DFT results

amorphous Ta2O5 surface bearing 4.7 OH groups per nm², tetrakis(dimethylamido)molybdenum adsorbed, 1.27 nm² cell; HSE06-D3(BJ)//r2SCAN+rVV10 (remark: not checked against measurements; one patch of a glass that a learned potential made; the slab has a lower form); energy change on adsorption of the intact molecule (negative if bound) -1.53 eV